Q: What does r2SCAN with HSE06 band edges give for a F-on-S substitution in rhombohedral ordered ZnSe0.75S0.25 in No. 160 (defect formation energy minimized over growth conditions)?
A: The defect formation energy at the valence band maximum (q = +1) is -0.17 eV and the defect formation energy at the valence band maximum (q = -1) is 3.55 eV.

Q: What does r2SCAN with HSE06 band edges give for a Cu antisite on the Zn site in stannite-type CuZn2InS4 (defect formation energy minimized over growth conditions)?
A: The defect formation energy at the valence band maximum (q = 0) is 0.21 eV and the defect formation energy at the valence band maximum (q = -1) is 1.11 eV.

Q: What does r2SCAN+rVV10 with HSE06 band edges give for a F-on-Te substitution in monoclinic Mg3TeSe2 in No. 9 (defect formation energy minimized over growth conditions)?
A: The defect formation energy at the valence band maximum (q = +1) is -0.27 eV, the defect formation energy at the valence band maximum (q = 0) is 2.17 eV and the defect formation energy at the valence band maximum (q = -1) is 4.86 eV.

Q: What does r2SCAN+rVV10 with HSE06 band edges give for an Er-on-Cd substitution in monoclinic Ag2CdGeTeSe3 in No. 8 (defect formation energy minimized over growth conditions)?
A: The defect formation energy at the valence band maximum (q = +1) is 0.97 eV, the defect formation energy at the valence band maximum (q = 0) is 1.66 eV and the defect formation energy at the valence band maximum (q = -1) is 2.91 eV.